First-principles data

| formula | symmetry | case | theory | result |
|---|---|---|---|---|
| Cd4B6O13 | I-43m | - | r2SCAN | self-trapping energy of the hole polaron 0.72 eV; single-particle level of the hole polaron measured from the VBM 1.88 eV |
| PaOI3 | Pnma, #62 | - | r2SCAN+rVV10 | calculated min. direct gap 1.11 eV |
| SbTe3 | P-3m1, #164 | (01-12) facet | r2SCAN+rVV10 | E_surf 0.31 J/m^2 |
| MoZn3In8Sn4Sb15Se | Cm, #8 | (011) facet | r2SCAN+rVV10 | E_surf 0.55 J/m^2 |
| Li3Ga4SbTe6 | R3, #146 | - | derived from HSE06, and from the study of doping limits (r2SCAN, against HSE06's band edges) | energy difference between the n-type and p-type doping limits 1.12 eV |
| Ni6Nb2Mo2O17 | R32 | - | r2SCAN+U+rVV10 | calculated min. direct gap 3.01 eV |
| La6AuTe5 | P-3m1, #164 | - | r2SCAN+D4 | modulus of rigidity 22 GPa; Young's modulus E 58 GPa |
| Cu2SiSe2S | Cmc21 | - | r2SCAN+rVV10 | net magnetization 0.00 Bohr magnetons per atom |